Simulation summary

When Al₅PtV₆ in Immm, #71 is calculated with r2SCAN meta-GGA, the largest spin moment within a sphere is 1.71 μB.

When ReYbBa₂O₆ in Fm-3m, #225 is calculated with r2SCAN meta-GGA, the largest spin moment within a sphere is 0.68 μB.

When Co₃FeV₁₂ in Pmmm, #47 is calculated with r2SCAN meta-GGA, the largest spin moment within a sphere is 1.41 μB.

When ScMoO2 in C2/c is calculated with r2SCAN+U, the largest spin moment within a sphere is 2.13 μB.

We ran r2SCAN meta-GGA on AuZnF₆ in P2₁/c, #14 and found that its largest spin moment within a sphere is 0.41 μB and its best other order less best altermagnet is -3.2 meV per magnetic atom.

We ran r2SCAN meta-GGA on CoIr8 in I4/mmm and found that its largest spin moment within a sphere is 1.89 μB.

When UFr₂Te₃O₁₂ in R-3m, #166 is calculated with r2SCAN meta-GGA, the largest spin moment within a sphere is 0.95 μB.

When GaEu in C2/m, #12 is calculated with r2SCAN meta-GGA, the largest spin moment within a sphere is 6.87 μB.

We ran r2SCAN meta-GGA on ZnCo₃Y₃ in Cmcm, #63 and found that its largest spin moment within a sphere is 1.42 μB.

We ran r2SCAN+U on MnZn₂Tl₃F₉ in P-3m1, #164 and found that its largest spin moment within a sphere is 4.28 μB.

When LiMgPdSn-type AlCoFeV is calculated with r2SCAN meta-GGA, the largest spin moment within a sphere is 1.51 μB.

We ran r2SCAN+U on Pu₃CdRb₄O₁₂ in Im-3m, #229 and found that its largest spin moment within a sphere is 2.00 μB.